the gas-phase dissociation MnO3Cl → MnO2Cl + O was studied in PBE0-D3(BJ)//ωB97X-D3(BJ) (remark: not checked against measurements; the double hybrid and the other functionals disagree; a ground state's spin is unsure), where its bond dissociation energy D_0 equals 2.63 eV.

Within r²SCAN with a full core hole, the O atom (of those within 4 Å) whose 1s level changes most at an O vacancy (charge +2) in amorphous oxide with a metal composition of In:Ga:Zn = 1:1:4 (remark: such values missed their lab check; a learned potential made the glass; some sites include a lasting rearrangement of the glass) is found to have an O K-edge onset (σ = 0.25 Mb, 1 eV broadening, calibrated to expt. ZnO peak, avg. of 16 sites) of 531.88 eV, a lowest site-resolved O K-edge NEXAFS onset (16 sites, threshold of 0.25 Mb, spectra broadened by 1 eV and calibrated to the experimental peak of ZnO) of 531.12 eV, an O K-edge onset (σ = 0.25 Mb, 1 eV broadening, calibrated to expt. ZnO peak, max. of 16 sites) of 533.11 eV, a standard deviation (1σ) of the O K-edge absorption onset over 16 sites of 0.52 eV, an O K-edge onset for O bonded to 1 In + 1 Ga + 1 Zn (σ = 0.25 Mb, 1 eV broadening, calibrated to expt. ZnO peak, avg. of 4 sites) of 531.74 eV and an average K-edge X-ray absorption threshold of the 3 oxygen sites bound to 4 Zn, taken where the cross section reaches 0.25 Mb with 1 eV broadening and calibration against the measured peak of ZnO of 532.01 eV.

an R-type H-MoTe₂ homobilayer undergoing interlayer translation from AbA BcB to AbA CaC registry (biaxial strain ε = -1%, site order: bottom to top, uppercase = anion) was studied in LDA (remark: not checked against measurements), where its energy per unit length of a shear soliton (FK model) equals 1.062 eV/nm, its line energy of a tensile domain wall in the Frenkel-Kontorova model equals 1.682 eV/nm and its width of a tensile stacking boundary according to the Frenkel-Kontorova model equals 5.14 nm.

Within RPBE//r²SCAN+rVV10, a rearranged form of amorphous SiO2 with free OH, after adsorbing 5.5 HCl per nm² (1.45 nm² cell) (remark: a rebuilt layer, which a real surface needn't reach; one patch of a glass that a learned potential made) is found to have a vacuum level offset between the modified and unmodified surfaces (modified minus unmodified), referenced to the bulk-like region of the slab of 0.33 eV.

Within HSE06 on r²SCAN geometries, an O atom (bonded to 3 In; 2.79 Å from the defect) at an O vacancy holding one H (charge +1; as H on metal; the missing O was bonded to 3 In; nearest metals In at 2.0 Å, In at 2.5 Å, Zn at 2.8 Å, In at 2.9 Å and In at 3.3 Å) in amorphous oxide with a metal composition of In:Ga:Zn = 4:2:3 (remark: such values missed their lab check; a learned potential made the glass) is found to have a C_Q (e²qQ/h) of ¹⁷O of 5.88 MHz.

the gas-phase dissociative electron attachment e⁻ + Te(vinyl)Cl → Te(vinyl) + Cl⁻ was studied in r²SCAN-D4//ωB97X-D3(BJ) (remark: not checked against measurements), where its thermodynamic threshold energy at 0 K equals -0.97 eV.

N substituting for O in InGaZnO₄ (P2/m, #10) (Ga and Zn ordered in rows, charge +4, C1 symmetry, local vibrational mode: the 2nd highest of 3 found about its light atoms, an asymmetric O-N-O stretch) was studied in PBEsol at r²SCAN's lattice (remark: its lab check passed, but had no case like this; further local modes may be missing), where its harmonic frequency ω equals 936 cm^-1.

A C atom (in C4H12NSi; bonded to 3 H and Si; one of 2 alike) of the adsorbed product of the step SiMe2(NMe2)2 → SiMe2(NMe2)* + NMe2* on clean TiN(100) slab (coverage 0.86 × 10¹⁴ cm⁻²) was studied in RPBE ΔSCF on r²SCAN+rVV10 geometries (remark: its lab check passed, but had no case like this; the product may have lower forms; the hole is probably overscreened in this small cell), where its Fermi-referenced C 1s XPS binding energy calibrated to a single measured peak equals 284.72 eV.